PBEsol run on single Cu adatom on Ta(110) with Cr in a quarter of its top layer (remark: the added element's arrangement is assumed) finished: shortest interatomic distance to Cr at the equilibrium adsorption site (lowest in energy) = 2.38 Å, adatom z coordinate at its ground-state site, with the clean surface's topmost atom at z = 0 = 1.67 Å, QTAIM (Bader) charge at the minimum-energy site = -0.42 e, Hirshfeld spin moment (absolute value) of the adsorbed atom at its global-minimum adsorption site = 0.00 Bohr magnetons